DFT results

AlN, vacancy–Y defect pair (V_{N}–Y_{Al}), charge -2, spin 1/2, about Cs symmetry, nucleus: Al with 3 N at 1.93 to 1.99 Å, 2.84 Å from the atom with the most spin, mean of 2 alike
functional: HSE06
remark: the isotropic part lacks core polarization
principal ²⁷Al hyperfine value (smallest in size): 284 MHz
principal ²⁷Al hyperfine value (middle in size): 291 MHz
principal ²⁷Al hyperfine value (largest in size): 336 MHz